DFT results

formula & symmetry & case & theory & remark & result \\
\hline
CoSi2 & No. 225 & H trapped at a vacancy of Si & RPBE on rescaled r2SCAN geometries & not checked against measurements & log₁₀(N_vac/N_host) for a trapped H fraction of 0.5 at T = 100 °C -11.5; log₁₀(N_vac/N_host) for a trapped H fraction of 0.5 at T = 400 °C -6.6; log₁₀(N_vac/N_host) for a trapped H fraction of 0.5 at T = 800 °C -4.3 \\
amorphous 2:3:1 indium-gallium-zinc oxide & - & O atom (bonded to 3 In and 1 Ga at 1.90 to 2.38 Å), defect-free, quenched sample 5 & r2SCAN meta-GGA & such values missed their lab check; a learned potential made the glass & oxygen-17 quadrupolar coupling C_Q -2.68 MHz; quadrupole asymmetry parameter η 0.84 \\